Computed values

* CaTi2Sb2O (P4/mmm, tetragonal): r2SCAN number of 2p electrons per oxygen atom in filled states 4.9, band center ε_2p − E_F of occupied O states -6.34 eV
* Ba3Sr2Sb3 (P6_3/mcm, hexagonal): r2SCAN+rVV10 number of 5p electrons per barium atom in filled states 6.0, occupied Ba 5p band center relative to the valence band maximum -13.97 eV, number of 5s electrons per antimony atom in filled states 1.8, occupied Sb 5s band center relative to the valence band maximum -8.57 eV, number of 5p electrons per antimony atom in filled states 4.9, occupied Sb 5p band center relative to the valence band maximum -1.77 eV
* Rb2LaPmSe4 (P2/m, monoclinic): r2SCAN+rVV10 number of 4p electrons per selenium atom in filled states 4.9, occupied Se 4p band center relative to the valence band maximum -1.19 eV
* Mg4PdAgAu2 (R-3m, rhombohedral): r2SCAN number of 4d electrons per palladium atom in filled states 9.7, band center ε_4d − E_F of occupied Pd states -2.98 eV, number of 4d electrons per silver atom in filled states 9.9, band center ε_4d − E_F of occupied Ag states -5.41 eV, number of 5d electrons per gold atom in filled states 9.8, band center ε_5d − E_F of occupied Au states -5.13 eV
* Bi2Sn3Se6 (R-3m, rhombohedral): r2SCAN+rVV10 number of 6s electrons per bismuth atom in filled states 2.0, occupied Bi 6s band center relative to the valence band maximum -10.95 eV, number of 6p electrons per bismuth atom in filled states 2.4, number of 5s electrons per tin atom in filled states 1.9, occupied Sn 5s band center relative to the valence band maximum -6.00 eV, number of 5p electrons per tin atom in filled states 1.7
* CsFe2S3 (Cmcm, orthorhombic): r2SCAN+rVV10 number of 5p electrons per cesium atom in filled states 6.0, occupied Cs 5p band center relative to the valence band maximum -7.84 eV, number of 3d electrons per iron atom in filled states 6.4, occupied Fe 3d band center relative to the valence band maximum -3.12 eV, number of 3p electrons per sulfur atom in filled states 4.8, occupied S 3p band center relative to the valence band maximum -2.89 eV
* Ni15SnSb4 (P4/mmm, tetragonal): r2SCAN number of 3d electrons per nickel atom in filled states 8.9, band center ε_3d − E_F of occupied Ni states -2.05 eV, number of 5s electrons per tin atom in filled states 1.5, band center ε_5s − E_F of occupied Sn states -8.82 eV, number of 5p electrons per tin atom in filled states 3.0, band center ε_5p − E_F of occupied Sn states -4.74 eV
* Ta4Cr2Ge3C3 (C2/c, monoclinic): r2SCAN number of 4p electrons per germanium atom in filled states 2.8, band center ε_4p − E_F of occupied Ge states -3.75 eV, number of 2p electrons per carbon atom in filled states 3.3, band center ε_2p − E_F of occupied C states -4.94 eV
* Ca3Ag4Bi4 (Immm, orthorhombic): r2SCAN+rVV10 number of 4d electrons per silver atom in filled states 9.9, band center ε_4d − E_F of occupied Ag states -5.23 eV, number of 6s electrons per bismuth atom in filled states 1.8, band center ε_6s − E_F of occupied Bi states -11.43 eV, number of 6p electrons per bismuth atom in filled states 4.3, band center ε_6p − E_F of occupied Bi states -2.81 eV
* Ni12SiSb3 (P4/mmm, tetragonal): r2SCAN number of 3d electrons per nickel atom in filled states 8.9, band center ε_3d − E_F of occupied Ni states -2.14 eV, number of 3p electrons per silicon atom in filled states 3.0, band center ε_3p − E_F of occupied Si states -5.12 eV, number of 5s electrons per antimony atom in filled states 1.6, band center ε_5s − E_F of occupied Sb states -11.16 eV
* Ti3TaMn8 (P3m1, trigonal): r2SCAN number of 3d electrons per titanium atom in filled states 2.9, band center ε_3d − E_F of occupied Ti states -1.57 eV, number of 5d electrons per tantalum atom in filled states 4.2, band center ε_5d − E_F of occupied Ta states -2.14 eV, number of 3d electrons per manganese atom in filled states 5.7, band center ε_3d − E_F of occupied Mn states -2.78 eV
* C15H13BrO3S (P2_1, monoclinic): r2SCAN+rVV10 number of 3p electrons per sulfur atom in filled states 3.6, occupied S 3p band center relative to the valence band maximum -3.69 eV, number of 4p electrons per bromine atom in filled states 5.0, occupied Br 4p band center relative to the valence band maximum -3.23 eV
* Mn5CuAl6 (Cmmm, orthorhombic): r2SCAN number of 3d electrons per manganese atom in filled states 5.8, band center ε_3d − E_F of occupied Mn states -2.47 eV, number of 3d electrons per copper atom in filled states 9.7, band center ε_3d − E_F of occupied Cu states -3.87 eV, number of 3p electrons per aluminum atom in filled states 2.5, band center ε_3p − E_F of occupied Al states -3.86 eV
* C12H10O4S2 (P-1, triclinic): r2SCAN+rVV10 number of 2p electrons per carbon atom in filled states 2.6, occupied C 2p band center relative to the valence band maximum -5.29 eV, number of 1s electrons per hydrogen atom in filled states 0.7, occupied H 1s band center relative to the valence band maximum -5.81 eV, number of 2p electrons per oxygen atom in filled states 4.4, occupied O 2p band center relative to the valence band maximum -4.08 eV
* CsKMo3O10 (P-1, triclinic): r2SCAN number of 2p electrons per oxygen atom in filled states 4.7, occupied O 2p band center relative to the valence band maximum -1.90 eV
* AgZn4Ga5 (C2/m): r2SCAN number of 4d electrons per silver atom in filled states 9.8, band center ε_4d − E_F of occupied Ag states -5.50 eV, number of 3d electrons per zinc atom in filled states 10, band center ε_3d − E_F of occupied Zn states -7.86 eV, number of 4s electrons per gallium atom in filled states 1.3, band center ε_4s − E_F of occupied Ga states -6.00 eV
* Sn2Bi (Fmmm): r2SCAN+rVV10 number of 5s electrons per tin atom in filled states 1.6, band center ε_5s − E_F of occupied Sn states -6.83 eV, number of 5p electrons per tin atom in filled states 2.4, band center ε_5p − E_F of occupied Sn states -3.14 eV, number of 6s electrons per bismuth atom in filled states 1.8, band center ε_6s − E_F of occupied Bi states -10.90 eV
* Rb2K2V2O7 (C2/m, monoclinic): r2SCAN number of 4p electrons per rubidium atom in filled states 6.0, occupied Rb 4p band center relative to the valence band maximum -8.80 eV, number of 3p electrons per potassium atom in filled states 6.0, occupied K 3p band center relative to the valence band maximum -11.87 eV, number of 3d electrons per vanadium atom in filled states 3.0, occupied V 3d band center relative to the valence band maximum -2.63 eV
* RaZnPH (P3m1, trigonal): r2SCAN number of 3d electrons per zinc atom in filled states 10, occupied Zn 3d band center relative to the valence band maximum -6.48 eV, number of 3p electrons per phosphorus atom in filled states 4.8, occupied P 3p band center relative to the valence band maximum -1.39 eV, number of 1s electrons per hydrogen atom in filled states 1.7, occupied H 1s band center relative to the valence band maximum -3.34 eV
* PuGa (Immm): r2SCAN number of 6d electrons per plutonium atom in filled states 2.3, band center ε_6d − E_F of occupied Pu states -2.42 eV, number of 5f electrons per plutonium atom in filled states 5.4, band center ε_5f − E_F of occupied Pu states -1.08 eV, number of 4s electrons per gallium atom in filled states 0.9, band center ε_4s − E_F of occupied Ga states -6.22 eV
* Rb2CaCe2S6 (C2/m, monoclinic): r2SCAN+rVV10 number of 4p electrons per rubidium atom in filled states 6.0, occupied Rb 4p band center relative to the valence band maximum -9.70 eV, number of 5d electrons per cerium atom in filled states 2.2, number of 4f electrons per cerium atom in filled states 1.0, occupied Ce 4f band center relative to the valence band maximum -0.42 eV, number of 3p electrons per sulfur atom in filled states 4.8
* Rb3AmO4 (P2/c, monoclinic): r2SCAN number of 2p electrons per oxygen atom in filled states 4.9, occupied O 2p band center relative to the valence band maximum -2.15 eV
* CsHgBr3 (Pm-3m, cubic): r2SCAN+rVV10 number of 5p electrons per cesium atom in filled states 6.0, band center ε_5p − E_F of occupied Cs states -7.15 eV, number of 5d electrons per mercury atom in filled states 10, band center ε_5d − E_F of occupied Hg states -6.14 eV, number of 4p electrons per bromine atom in filled states 5.6, band center ε_4p − E_F of occupied Br states -1.73 eV
* Tl3Pu2HfSe6 (C2/m, monoclinic): r2SCAN+rVV10 number of 6s electrons per thallium atom in filled states 1.9, band center ε_6s − E_F of occupied Tl states -5.99 eV, number of 6p electrons per thallium atom in filled states 0.9, number of 6d electrons per plutonium atom in filled states 1.9, number of 5f electrons per plutonium atom in filled states 5.5, band center ε_5f − E_F of occupied Pu states -0.91 eV
* Pd14AuSb (Amm2): r2SCAN number of 4d electrons per palladium atom in filled states 9.3, band center ε_4d − E_F of occupied Pd states -2.45 eV, number of 5d electrons per gold atom in filled states 9.7, band center ε_5d − E_F of occupied Au states -4.53 eV, number of 5s electrons per antimony atom in filled states 1.6, band center ε_5s − E_F of occupied Sb states -10.22 eV
* Ag2BeSiSe4 (I-4): r2SCAN number of 4d electrons per silver atom in filled states 9.9, occupied Ag 4d band center relative to the valence band maximum -3.07 eV, number of 3p electrons per silicon atom in filled states 2.3, number of 4p electrons per selenium atom in filled states 4.6, occupied Se 4p band center relative to the valence band maximum -2.93 eV
* Ca2RhPt3Sb4 (P-4m2, tetragonal): r2SCAN number of 5p electrons per antimony atom in filled states 3.6, band center ε_5p − E_F of occupied Sb states -4.05 eV
* K2HoWO4(PO4) (Ibca, orthorhombic): r2SCAN number of 3p electrons per potassium atom in filled states 6.0, occupied K 3p band center relative to the valence band maximum -11.02 eV, number of 5d electrons per holmium atom in filled states 1.2, occupied Ho 5d band center relative to the valence band maximum -3.05 eV, number of 5d electrons per tungsten atom in filled states 3.2, occupied W 5d band center relative to the valence band maximum -3.54 eV
* ZnGa4As4S (R3m, rhombohedral): r2SCAN number of 3d electrons per zinc atom in filled states 10, occupied Zn 3d band center relative to the valence band maximum -7.28 eV, number of 4s electrons per gallium atom in filled states 1.0, occupied Ga 4s band center relative to the valence band maximum -7.18 eV, number of 4p electrons per gallium atom in filled states 1.8, number of 4s electrons per arsenic atom in filled states 1.4
* BaAg2SiTeS3 (P1, triclinic): r2SCAN+rVV10 number of 4d electrons per silver atom in filled states 9.9, occupied Ag 4d band center relative to the valence band maximum -4.28 eV, number of 5p electrons per barium atom in filled states 6.0, occupied Ba 5p band center relative to the valence band maximum -13.65 eV, number of 3p electrons per silicon atom in filled states 2.3, number of 5s electrons per tellurium atom in filled states 1.8
* Pb2HoAl3O8 (Pn-3m, cubic): r2SCAN number of 3p electrons per aluminum atom in filled states 0.7, occupied Al 3p band center relative to the valence band maximum -3.34 eV, number of 2p electrons per oxygen atom in filled states 5.1, occupied O 2p band center relative to the valence band maximum -2.17 eV
* C10H14Cl6S2Sb2 (P2_1/c, monoclinic): r2SCAN+rVV10 number of 5s electrons per antimony atom in filled states 1.9, occupied Sb 5s band center relative to the valence band maximum -7.26 eV, number of 5p electrons per antimony atom in filled states 2.0, number of 2p electrons per carbon atom in filled states 3.1, number of 1s electrons per hydrogen atom in filled states 0.7, occupied H 1s band center relative to the valence band maximum -5.12 eV